TiHCl3 adsorbed on Al-terminated γ-TiAl(110) | rev-vdW-DF2 | net Bader charge of the adsorbate -1.74 e | change in work function due to adsorption of one adsorbate per 1.37 nm² 0.39 eV | highest harmonic vibrational frequency of the adsorbate 1333 cm^-1
HCOO adsorbed on Mo(110) with an F precoverage of 7.1 nm⁻², surface cell area 1.12 nm² | rev-vdW-DF2 (remark: the layer rearranges into a higher form than its reference, and a lower one may exist) | net Bader charge of the adsorbate -1.10 e | adsorption-induced work function change -0.32 eV | highest harmonic vibrational frequency of the adsorbate 3030 cm^-1
adsorbed SiF2 on hydroxylated alpha-Al2O3(0001), 15.3 bridging OH/nm², 0.73 intact molecules per nm² | r2SCAN+rVV10 | net Bader charge of the adsorbate 0.03 e | vacuum energy level shift on adsorption 0.85 eV
thiophene adsorbed on amorphous SiO2 with 4.1 OH per nm², 0.69 intact molecules per nm² | r2SCAN+rVV10 (remark: one small patch, and a learned potential made the glass; the surface is metastable, as it has a lower form) | net Bader charge of the adsorbate 0.05 e | vacuum energy level shift on adsorption 0.02 eV
EtSH adsorbed on bare W(110), coverage 0.88 per nm², intact | r2SCAN+rVV10 (remark: at best metastable, as a reacted form is lower in r2SCAN+rVV10) | net Bader charge of the adsorbate -0.20 e | work function change upon adsorption -1.01 eV
atomic H adsorbed on Rh(111) precovered with 1.3 acac per nm², 1.57 nm² cell, acac: acetylacetonate | rev-vdW-DF2 | net Bader charge of the adsorbate -0.17 e | adsorption-induced work function change 0.00 eV | highest harmonic vibrational frequency of the adsorbate 1086 cm^-1
SiHN(C(CH3)(NCH3))(CH3) adsorbed on Co/Si-terminated CoSi(100) | rev-vdW-DF2 | net Bader charge of the adsorbate -0.11 e | change in work function due to adsorption of one adsorbate per 1.17 nm² -1.31 eV | highest harmonic vibrational frequency of the adsorbate 3085 cm^-1
cyclo-C(CHC)CHCHCHCHCH_ads at the Ru(10-11) surface | rev-vdW-DF2 | net Bader charge of the adsorbate -0.95 e | change in work function due to adsorption of one adsorbate per 0.93 nm² -0.97 eV | highest harmonic vibrational frequency of the adsorbate 3076 cm^-1
ring fragment cyclo[CCHCHCHCH] adsorbed on the Si-terminated TaSi2(10-12) facet | rev-vdW-DF2 | net Bader charge of the adsorbate -1.30 e | change in work function due to adsorption of one adsorbate per 1.53 nm² -0.36 eV | highest harmonic vibrational frequency of the adsorbate 3145 cm^-1
clean GaAs(110) with adsorbed SiH4, 0.74 intact molecules per nm² | r2SCAN+rVV10 | net Bader charge of the adsorbate 0.01 e | vacuum energy level shift on adsorption -0.25 eV
CH2CCC adsorbed on Sc/Si-terminated ScSi(010) (axes c < a < b) | rev-vdW-DF2 | net Bader charge of the adsorbate -2.35 e | change in work function due to adsorption of one adsorbate per 1.16 nm² 0.47 eV | highest harmonic vibrational frequency of the adsorbate 2974 cm^-1
O adatom on Ir(111) precovered with 5.8 CH per nm², surface cell area 1.03 nm² | rev-vdW-DF2 | net Bader charge of the adsorbate -0.76 e | adsorption-induced work function change 0.08 eV | highest harmonic vibrational frequency of the adsorbate 502 cm^-1
Al(C2H5)Cl adsorbed on Al-terminated Al3Ti(110) | rev-vdW-DF2 | net Bader charge of the adsorbate -0.56 e | change in work function due to adsorption of one adsorbate per 1.4 nm² 0.08 eV | highest harmonic vibrational frequency of the adsorbate 2982 cm^-1
SiMe2(NMe2)2 adsorbed on bare θ-TaN(0001), ending in Ta, 1.12 intact molecules per nm² | r2SCAN+rVV10 (remark: the surface is metastable, as it has a lower form; at best metastable, as a reacted form is lower in r2SCAN+rVV10) | net Bader charge of the adsorbate -1.14 e | work function change upon adsorption -1.78 eV
AlMe3 adsorbed on GaN(10-10), with one OH on each top Ga and one H on each top N, 1.01 intact molecules per nm² | r2SCAN+rVV10 | net Bader charge of the adsorbate 0.02 e | vacuum energy level shift on adsorption 0.71 eV
atomic Cl adsorbed on fluorinated monoclinic HfO2(-111), with 18.3 F per nm², 0.76/nm² coverage | r2SCAN+rVV10 (remark: the surface is metastable, as it has a lower form; a bond of the surface opens) | net Bader charge of the adsorbate -0.02 e | vacuum energy level shift on adsorption 0.01 eV | absolute Hirshfeld spin moment of the adsorbate 0.83 μ_B